Simulation summary

* GeSi2N4 (Pm), Se substituting for N (site 6 of 8), 1 in 16: GGA-PBEsol unit-cell edge length a 8.105 angstrom, b-axis length 3.024 angstrom, lattice parameter c 7.762 angstrom, average distance from the impurity site to the 3 nearest atoms 2.289 angstrom, volume change per atom 5.211 %
* YSc<sub>5</sub>N<sub>6</sub> (No. 47), hafnium atom occupying a scandium lattice site (site 2 of 3), 1/10 substitution: r²SCAN unit-cell edge length a 3.225 angstrom, b-axis length 4.591 angstrom, lattice parameter c 9.718 angstrom, average distance from the impurity site to the 6 nearest atoms 2.224 angstrom, volume change per atom -0.244 %